Simulation summary

the reaction CH2CHCHCH* + O* → CH2CHCHC* + OH* on Rh(111) by RPBE//rev-vdW-DF2 -> activation barrier from the separately adsorbed reactants 1.34 eV
gas-phase dissociation Si2H5(NiPr2)⁻ → SiH3SiH2NCH(CH3)2 + iPr⁻, parent molecule: (diisopropylamino)disilane by ωB97M-V//ωB97X-D3(BJ) (remark: not checked against measurements; the ion is at best metastable) -> dissociation energy at 0 K 3.06 eV